{"compound": "O vacancy complexed with NH near the a-Al2O3/β-Ga2O3(-201) heterointerface", "system": "1.1 Å into the amorphous Al2O3 from interface 1", "method": "r2SCAN", "remark": "one site in one model; this method missed its lab check", "N-H bond length (charge state 0) [Å]": 1.027, "harmonic N-H stretch wavenumber (charge state 0) [cm-1]": 3305, "anharmonic N-H stretch wavenumber (charge state 0) [cm-1]": 3127, "harmonic N-D stretch wavenumber (charge state 0) [cm-1]": 2415, "anharmonic N-D stretch wavenumber (charge state 0) [cm-1]": 2320}
{"compound": "regular As-As bond with added NH near the interface of Al2O3 on As-terminated In0.5Ga0.5As(001)", "system": "1.2 Å into the In0.5Ga0.5As from interface 1, the upper As-terminated (001) face of In0.5Ga0.5As against Al2O3", "method": "r2SCAN", "remark": "one site in one model; this method missed its lab check", "N-H bond length (charge state 0) [Å]": 1.009, "harmonic N-H stretch wavenumber (charge state 0) [cm-1]": 3552, "anharmonic N-H stretch wavenumber (charge state 0) [cm-1]": 3390, "harmonic N-D stretch wavenumber (charge state 0) [cm-1]": 2596, "anharmonic N-D stretch wavenumber (charge state 0) [cm-1]": 2509}
{"compound": "SiO2 on Si0.75Ge0.25(001) strained to Si", "system": "Si dangling bond (backed by two Si and one Ge, a model of the Pb1 centre) with added NH2 near the interface, 1.0 Å into the Si0.75Ge0.25 from interface 1", "method": "r2SCAN", "remark": "one site in one model; the passivant also bonds to other atoms; its depth differs with its charge; this method missed its lab check", "N-H bond length (charge state 0) [Å]": 1.023, "harmonic N-H stretch wavenumber (charge state 0) [cm-1]": 3410, "anharmonic N-H stretch wavenumber (charge state 0) [cm-1]": 3260, "harmonic N-D stretch wavenumber (charge state 0) [cm-1]": 2492, "anharmonic N-D stretch wavenumber (charge state 0) [cm-1]": 2411}